Simulation summary

Zn5Al2 (space group I4/mmm), at 2.5 GPa by r²SCAN → calculated electronic band gap 0.00 eV
Pb2In2S3Po2 (space group P-3m1, No. 164) by BEEF-vdW → calculated electronic band gap 0.00 eV
Ta4ReWTiMn (space group Pmm2, No. 25) by HSE → calculated electronic band gap 0.00 eV
Sr2Au2PAs (space group P-6m2, No. 187) by r²SCAN → calculated electronic band gap 0.00 eV
AgScSe2 (space group P3m1, No. 156), at the lattice parameters of AgAlSe2 by HSE → calculated electronic band gap 1.51 eV
Mg5SnS4Te2 (space group P3m1, No. 156) by r²SCAN → calculated electronic band gap 1.13 eV
AlB4N5 (space group I-4m2, No. 119) by GFN1-xTB (tight binding) → calculated electronic band gap 2.15 eV
TeAsI (space group C2/m, No. 12) by rev-vdW-DF2 → calculated electronic band gap 0.53 eV
KLuO2 (space group P63/mmc) by PBEsol0 → calculated electronic band gap 5.92 eV
Co2In (space group C2/m, No. 12) by PBEsol+SOC → calculated electronic band gap 0.00 eV
SnCd3Se4 (space group Cmmm, No. 65) by GGA-PBEsol → calculated electronic band gap 0.00 eV
trirutile NiTa2O6 by PBE0 → calculated electronic band gap 5.05 eV
SrScAgSSe2 (space group Cmcm) by HSE → calculated electronic band gap 1.94 eV
GaAlNSb (space group Pmc21) by WC → calculated electronic band gap 0.00 eV
IrMn8 (space group I4/mmm, No. 139) by HSE (remark: not the ground state; doubtful) → calculated electronic band gap 0.00 eV
Cr3Co (space group Pm-3n, No. 223) by r2SCAN+SOC → calculated electronic band gap 0.00 eV
C8H32N4O16P4 (space group I-4) by HSE06+D3(BJ) → calculated electronic band gap 7.42 eV
Au2CuIn (space group Fm-3m, No. 225) by HSE → calculated electronic band gap 0.00 eV
Ag2CdSiS2Se2 (space group C2), +1.6% uniaxial strain along [010] by B3LYP → calculated electronic band gap 2.01 eV
Mn2FePt9 (space group P-3m1, No. 164) by r²SCAN → calculated electronic band gap 0.00 eV
Cu2ZnSiS2Se2 (space group Fmm2, No. 42) by GGA-PBEsol → calculated electronic band gap 0.76 eV
Cd2Zn4S5Se (space group P3m1) by r2SCANh → calculated electronic band gap 1.68 eV
LiCd2InSe4 (space group I-42m, No. 121) by evGW@r2SCAN → calculated electronic band gap 2.51 eV
La2Sc4Sb2S (space group Cm) by HSE12s → calculated electronic band gap 0.00 eV
Hf3ZrS5Te3 (space group P3m1, No. 156), +0.8% biaxial strain parallel to (0001) by r2SCAN+rVV10 → calculated electronic band gap 0.00 eV
LiLa2RuO6 (space group C2/m) by r²SCAN → calculated electronic band gap 0.91 eV
HfPtSe3Te (space group Cm), at 1.5 GPa by HSE → calculated electronic band gap 0.00 eV
Zr2Ti2CN3 (space group R3m, No. 160), -1.2% axial strain in the [0001] direction by v2-sregTM → calculated electronic band gap 0.00 eV
AgF2H (space group R-3m, No. 166) by rSCAN → calculated electronic band gap 1.91 eV
C6H11NO2 (space group P-1, No. 2), +1.5% strain along the [010] axis, no transverse cell relaxation by rVV10 (remark: doubtful: a label or description may not fit the structure that was computed) → calculated electronic band gap 4.71 eV
MgScRhPt (space group P-42m, No. 111) by HSE → calculated electronic band gap 0.00 eV
Ca2Au2AsSb (space group P3m1) by N12-SX → calculated electronic band gap 0.00 eV